Simulation summary

[r2SCAN+rVV10] O-covered Mo(110) (0.50 ML, threefold sites, 2×1), surface Mo atom (bonded to H, O and 10 Mo, and to S of the adsorbate; 1.1 Å below the adsorbate-free surface's top heavy atom) beside reacted MeSH (split into CH3S (on Mo) and H (on Mo)), coverage 0.89 × 10¹⁴ cm⁻² (remark: other products may be lower): bond length Mo-H = 1.85 Å, bond length Mo-O = 2.10 Å, shortest bond length Mo-Mo = 2.66 Å, longest bond length Mo-Mo = 3.25 Å, bond length Mo-S (to the adsorbate) = 2.51 Å